At the ωB97M-V with measured sublimation enthalpies level, the reaction Rh(EtCp)(chd)(g) + 69/2 H2O2(g) → Rh(s) + 13 CO2(g) + 43 H2O(g) (chd: 1,3-cyclohexadiene) (remark: this method missed its lab check) shows a heat of reaction at 298 K (ΔH) of -112.93 eV.
At the LAK on r²SCAN geometries level, an O atom (bonded to 1 Ga and 3 Zn at 1.92 to 2.31 Å) in a-InGaZnO₄ model prepared by cooling at 270 K/ps (non-defective cell, melt-quench realization 8) (remark: such values missed their lab check; a learned potential made the glass) shows a ¹⁷O C_Q of -2.78 MHz.
According to r²SCAN + T-matrix and Boltzmann transport, a Ga substitutional on Si (Ga_Si) in 4H-SiC (P6₃mc) (polytype 4H, site Si_h, q = -1, N_def = 1E20 cm^-3, carrier scattering excluded) (remark: this method missed its lab check on dopants that give free carriers; the defect's scattering is probably a little low) has a defect contribution to the mean phonon scattering rate at 2 THz of 0.21 ns⁻¹, a defect contribution to the mean phonon scattering rate at 3 THz of 1.6 ns⁻¹, a defect contribution to the mean phonon scattering rate at 4 THz of 9.5 ns⁻¹, a defect contribution to the mean phonon scattering rate at 6 THz of 310 ns⁻¹, a defect contribution to the mean phonon scattering rate at 8 THz of 85 ns⁻¹ and a defect contribution to the mean phonon scattering rate at 12 THz of 69 ns⁻¹.
According to HSE06, the N-Au pair (N_Si–Au_Si) in Si (charge 0, spin 1, about C3v symmetry, nucleus: Si with 4 Si at 2.36 Å, 5.9 Å from the atom with the most spin, mean of 3 alike) (remark: the ground state is unsure) has a net unpaired spin inside the atomic Voronoi polyhedron of 0.019 electrons, a site-projected net spin of s character (PAW sphere) of 0.001 electrons and a l = 1 component of the spin population in the atom's PAW sphere of 0.008 electrons.
At the HISS level, interstitial H in amorphous In-Ga-O with an In/Ga atomic ratio of 1/1 (sample #7, 180 atoms) (remark: a learned potential made the glass; not checked against measurements) shows a level depth EC − ε(+1/-1) with each charge at its own most stable site (charge -1 limited to the hydride form) of -0.78 eV and an energy of the conduction band minimum relative to the (+1/-1) transition level, between each charge state's most favourable site of -0.42 eV.
According to transition-state theory on HSE06-D3(BJ)//r²SCAN+rVV10, the reaction O-Hf(NEtMe)3* + H2O → O-Hf(NEtMe)2(OH)* + HNEtMe (co-reactant's ligand exchange; following O-H* + Hf(NEtMe)4 → O-Hf(NEtMe)3* + HNEtMe; the grafted Hf is bonded to two O and one OH of the surface) on monoclinic HfO₂(001) ALD starting surface with 7.6 bridging hydroxyls (OH) per nm² (1.06 nm² surface cell) (remark: r2SCAN+rVV10 missed its lab check on barriers; a higher saddle may lie on the way; the barrier may be largely the molecule's release from another site) has a base-10 logarithm of the rate constant (s⁻¹) at 400 °C, with the adsorbed state as the initial state of 6.5.
According to r²SCAN+rVV10, a C atom (in C6H18N3Ti; bonded to 3 H and N; C-N 1.46 Å; one of 5 alike) of the adsorbed product of the step Ti(NMe2)4 → Ti(NMe2)3* + NMe2* on clean Ru(0001) (adsorbate coverage of 0.99 per nm²) (remark: the product may have lower forms) has a shortest C–H bond length of 1.09 angstrom, a maximum C–H bond length of 1.10 angstrom and a vertical position with respect to the top non-H surface atom prior to adsorption of 2.8 angstrom.
At the optB88-vdW//rev-vdW-DF2 level, the transfer of a cyclo[CCHCHCHCHCH] ligand from Mo(cyclo[CCHCHCHCHCH])(C₆H₆)* to the Si-terminated Mo₃Si(110) surface, leaving Mo(C₆H₆)* (remark: the same calculation in rev-vdW-DF2 missed its lab check) shows an energy barrier for the surface reaction from the adsorbed initial state of 0.43 eV.
At the r²SCAN level, Lu-doped ZnO (P63mc, 2.78% of Zn sites substituted, 1.2×10²¹ cm⁻³) (neutral dopants in a periodic supercell, undoped r2SCAN lattice parameters, without SOC) (remark: the same calculation in HSE06 missed its lab check) shows an εF − εv of 2.453 eV, a doping-induced increase in optical bandgap of 1.358 eV, a m*e,opt of 0.470 m_0 and a bare plasma energy of 1.86 eV.
At the r²SCAN+rVV10 with PBEsol's Born charges and ε∞ level, perovskite (BaTiO₃)_8 containing 5 substitutional Zr at Ti positions (one quasi-random cell, stress-free, space group Amm2, pseudocubic axes a ≤ b ≤ c, single domain at 0 K and fixed strain) (remark: this method missed its lab check; functionals give different space groups; the cell is polar, so this may be a frozen ferroelectric's response) shows a lowest principal static k-value of 61.0, a principal static dielectric constant ε2 (ε1 ≤ ε2 ≤ ε3) of 69.2 and a largest eigenvalue of the static dielectric tensor of 87.0.
At the scalar-relativistic Hartree-Fock level, a pair of neutral Si and Tc atoms in vacuum (collision: head-on, energy: CM frame, electronic state: lowest found) (remark: not checked against measurements) shows a minimum interatomic separation R_min in a collision at 1000 eV of 0.523 angstrom and a minimum interatomic separation R_min in a collision at 3000 eV of 0.3522 angstrom.
At the ωB97M-V//PBE0-D3(BJ) level, the gas-phase reaction PH2Me → PH2 + Me shows a bond dissociation enthalpy (BDE) at 298 K of 304.6 kJ/mol, a Gibbs free energy of reaction at 298 K and 1 bar of 260 kJ/mol, a Gibbs free energy of reaction at 500 K and 1 bar of 229 kJ/mol and a Gibbs free energy of reaction at 700 K and 1 bar of 198 kJ/mol.
At the r²SCAN+rVV10 level, an isolated Rh adatom on Ir(100) (remark: this method missed its lab check on metal adatoms) shows an adsorption energy referenced to the isolated gas-phase atom (negative if bound) of -5.592 eV.
At the PW6B95-D3(BJ)//ωB97X-D3(BJ) (ωB97X-V for some structures) level, the gas-phase ligand exchange WOF4 + Zn(C2H5)2 → WO(C2H5)F3 + Zn(C2H5)F (remark: not checked against measurements) shows a 298 K activation enthalpy for the singlet channel measured from the separated-reactant asymptote of 7.5 kJ/mol.
At the LAK on r²SCAN geometries level, an O atom (neighbours Zn at 2.06 Å (which has 5 O), In at 2.15 Å (5 O), In at 2.16 Å (6 O), In at 2.24 Å (6 O); 2.68 Å from the defect) at interstitial H (charge -1; as H on metal; nearest metals In at 1.9 Å, In at 1.9 Å, Zn at 2.7 Å, In at 3.2 Å and In at 3.3 Å) in amorphous phase of In-Ga-Zn-O with 3:2:1 cation stoichiometry (remark: such values missed their lab check; a learned potential made the glass; usually not the lowest form at this charge) shows a ¹⁷O C_Q of 1.83 MHz and an electric field gradient asymmetry parameter of 0.72.
According to r²SCAN+rVV10, the band of the antisymmetric Hf-Cl stretch of Cl bonded to Hf (2 modes per cell) at the reacting site after the step Ge-H* + HfCl4 → Ge-HfCl3* + HCl on Ge(111) with 100% of its topmost atoms present as Ge–H (one H each) (cell area 1.2 nm²) (remark: the product may have lower forms) has an average bond length for the stretching mode of 2.299 angstrom and a bond-projected interatomic force constant in Cartesian coordinates of 16.3 eV/Å².